First-principles data

Compound  Theory  Remark  Standard reduction potential vs. SHE [V]
reduction half-reaction of [TeO₂F₂(OH)₂]²⁻ in aqueous solution, [TeO₂F₂(OH)₂]²⁻ + 2 H⁺ + 2 e⁻ → [TeO₂F₂]²⁻ + 2 H₂O  r²SCAN-D4/SMD//B3LYP-D4 with no outer waters  the same calculation in ωB97M-V/SMD missed its lab check; the method's mean absolute error on like measurements is 0.26 V  0.92